| crystal | symmetry | case | observed | functional | remark | result |
|---|---|---|---|---|---|---|
| polar orthorhombic ZrO₂ | - | Sn-on-Zr substitution (Sn_{Zr}) | - | DFT-HSE06 | the host's gap may be too narrow | (0/2-) charge transition level above the VBM 4.33 eV; (0/2-) charge transition level below the CBM 1.20 eV |
| sapphire (Al₂O₃) | - | Fe-on-Al substitution (Fe_{Al}), in its lowest form at each charge | - | DFT-r2SCAN | not checked against measurements | (0/-) charge transition level above the VBM 3.72 eV; pressure coefficient of ε(0/-1) − E_V 15 meV/GPa; rate of change with pressure of E_C − E_T for the (0/-1) level 35 meV/GPa |
| beta-Ga₂O₃ | #12 | K-on-Ga substitution (K_{Ga}), on the 4i site with 6 O neighbours at a mean 2.00 Å | - | r2SCAN with HSE06 band edges + a polaron self-interaction correction | a lower state may be missing; the host's gap may be too narrow | (-/2-) charge transition level above the VBM 2.08 eV; (-/2-) charge transition level below the CBM 2.12 eV |
| wurtzite InN | #186 | Ta-on-In substitution (Ta_{In}) | - | HSE06 + a hydrogenic model with r2SCAN's band mass | an unsure finite-size correction; spin-orbit coupling matters here, and is left out; less sure for a partly filled d or f shell; this method missed its lab check | (2+/+) charge transition level above the VBM 0.66 eV; (2+/+) charge transition level below the CBM 0.02 eV; (+/0) charge transition level above the VBM 0.68 eV; (+/0) charge transition level below the CBM 0.00 eV |
| low quartz (SiO₂) | - | Fe at an interstitial site (Feᵢ), net spin 3 μB at charge +1 and 4 μB at charge 0, in a metastable form at charge 0 | - | DFT-HSE06 | - | (+/0) charge transition level above the VBM 6.68 eV; (+/0) charge transition level below the CBM 1.14 eV |
| α-GeTe | #160 | Cu-on-Ge substitution (Cu_{Ge}) | - | r2SCAN+rVV10 with HSE06 band edges + a hydrogenic model with r2SCAN's band mass | spin-orbit coupling matters here, and is left out; less sure for a partly filled d or f shell; this method missed its lab check | (0/-) charge transition level above the VBM 0.00 eV; (0/-) charge transition level below the CBM 0.72 eV |
| anatase TiO₂ | - | F at an interstitial site (Fᵢ) | - | r2SCAN with HSE06 band edges | a lower state may be missing; the host's gap is unsure; the carriers probably lie mostly on the host's atoms; the guest may have taken a host atom's site | (2+/+) charge transition level above the VBM 0.73 eV; (2+/+) charge transition level below the CBM 2.90 eV; (+/-) charge transition level above the VBM 2.19 eV; (+/-) charge transition level below the CBM 1.45 eV |
| cubic In₂O₃ | - | Rh-on-In substitution (Rh_{In}), on the 8a site with 6 O neighbours at a mean 2.18 Å | - | DD-RSH-CAM | less sure for a partly filled d or f shell; the carriers may be the host's own; a charge may not be stable; the host's gap may be too wide | (4+/+) charge transition level above the VBM 1.04 eV; (4+/+) charge transition level below the CBM 2.64 eV |
| rock-salt MgO | - | Ga-on-Mg substitution (Ga_{Mg}), in its lowest form at each charge | - | DD-r2SCAN | not checked against measurements | (+/-) charge transition level above the VBM 7.26 eV; pressure coefficient of ε(+1/-1) − E_V 48 meV/GPa; rate of change with pressure of E_C − E_T for the (+1/-1) level 17 meV/GPa |
| wurtzite AlN | #186 | Pd at an interstitial site (Pdᵢ) | - | G₀W₀@r2SCAN + r2SCAN relaxation energies | a lower state may be missing; less sure for a partly filled d or f shell; a charge may not be stable; the host's gap may be too narrow; not converged with the cell's size; not checked against measurements | (0/2-) charge transition level above the VBM 5.92 eV |
| wurtzite CdSe | P63mc | Fe on Cd's site | CdSe (P63mc): defect level above the valence band 0.64 eV (for Fe, donor (0/+), substitutional on cation site), defect level above the valence band 0.64 eV (for Fe, single donor (0/+)) | DD-RSH-CAM | spin-orbit coupling matters here, and is left out; less sure for a partly filled d or f shell; this method missed its lab check | (+/0) charge transition level above the VBM 0.56 eV; (+/0) charge transition level below the CBM 1.54 eV |
| YAG (Y₃Al₅O₁₂) | #230 | Ti at an interstitial site (Tiᵢ) | - | r2SCAN with HSE06 band edges | a lower state may be missing; less sure for a partly filled d or f shell; the host's gap may be too narrow | (2+/+) charge transition level above the VBM 5.32 eV; (2+/+) charge transition level below the CBM 0.93 eV; (+/0) charge transition level above the VBM 5.56 eV; (+/0) charge transition level below the CBM 0.69 eV |